DFT results

the gas-phase reaction SeMe(NMe2) → SeMe + NMe2 was studied in a collision-limit estimate on ωB97M-V//PBE0-D3(BJ) (remark: not checked against measurements), where its log10 k∞ (s⁻¹), upper bound, 200 °C equals -2.6, its log10 k∞ (s⁻¹), upper bound, 300 °C equals 1.1 and its log10 k∞ (s⁻¹), upper bound, 400 °C equals 3.7.
the gas-phase reaction Mo(EtCp)(CO)2(NO) → Mo(CO)2(NO) + EtCp was studied in a collision-limit estimate on r2SCAN-D4//PBE0-D3(BJ) (remark: not checked against measurements), where its log10 k∞ (s⁻¹), upper bound, 200 °C equals -30.2, its log10 k∞ (s⁻¹), upper bound, 300 °C equals -21.2 and its log10 k∞ (s⁻¹), upper bound, 400 °C equals -14.9.
Within a collision-limit estimate on PBE0-D3(BJ), the gas-phase reaction Zn(acac)2(NH3) → Zn(acac)2 + NH3 (acac: acetylacetonato) (remark: not checked against measurements; at the collision or kT/h limit) is found to have a log10 k∞ (s⁻¹), upper bound, 400 °C of 13.1.
the gas-phase reaction SiMe3(NMe2) → SiMe3 + NMe2 was studied in a collision-limit estimate on ωB97M-V//PBE0-D3(BJ) (remark: not checked against measurements), where its log10 k∞ (s⁻¹), upper bound, 200 °C equals -24.9, its log10 k∞ (s⁻¹), upper bound, 300 °C equals -17.2 and its log10 k∞ (s⁻¹), upper bound, 400 °C equals -11.8.